Simulation summary

hexagonal Cu₂Co [P6̄2m] | r2SCAN+rVV10 | magnetic moment 0.59 μ_B/atom
rhombohedral AgNaF₆ [R3̄] | M05-2X | calculated E_g^dir 7.290 eV